Simulation summary

- the reaction CH3CH(CH3)CH3* → CH3C(CH3)CH3* + H* on Ru(10-11): RPBE//rev-vdW-DF2 transition-state energy relative to the gas-phase reactant 1.25 eV
- N₂H₄* → NH₂NH* + H* on Mo(110) already carrying 7.1 × 10¹⁴ NH/cm², 1.12 nm² cell: rev-vdW-DF2 (remark: this method missed its lab check on clean surfaces' barriers; the layer has a lower arrangement that the search missed; the layer rearranges into a higher form than its reference, and a lower one may exist; the search may have missed a lower arrangement of the layer; any barrier to entering the layer is left out) transition-state energy relative to the gas-phase reactant -0.45 eV
- reaction RhCp(CO)2* → Rh(cyclo[CCHCHCHCH])(CO)2* + H* on Rh(111) precovered with 1.3 (Cp) per nm², 1.57 nm² cell: RPBE//rev-vdW-DF2 (remark: the barrier may be too high, as the path starts above the reactants' lowest state) transition-state energy relative to the gas-phase reactant -0.11 eV